r2SCAN predicts that Ba₃Pb₂O₇ (No. 139) has an electron effective mass m* of 0.34 m_0.
PBEsol gives GaB₂N₂P (No. 156) (P = 12 GPa) an electron effective mass m* of 0.41 m_0.